DFT results

Crystal; Symmetry; Theory; Result
anti-Ruddlesden-Popper Sr4Sb2O; I4/mmm; r²SCAN+rVV10; "energy above hull 0.0 meV/atom; cohesive energy 4.16 eV/atom; density 4.79 g/cm³; formation energy with spin-orbit coupling -1.845 eV/atom"
Na6FeBr2Cl6; No. 225; r²SCAN+U+rVV10; "energy above hull 18 meV/atom; density 2.63 g/cm³"